Q: What does HSE06 ΔSCF on r²SCAN+rVV10 geometries give for a C atom (bonded to 3 H and Al; one of 2 alike) of intact adsorbed AlMe2(OiPr) on OH-terminated α-quartz SiO2(0001) with 9.7 OH nm⁻² as geminal silanols (adsorption density 0.70 nm⁻²) (remark: its lab check passed, but had no case like this)?
A: The C 1s core ionization energy (relative to the vacuum level of the surface with no adsorbate, calibrated using one experimental peak) is 288.60 eV.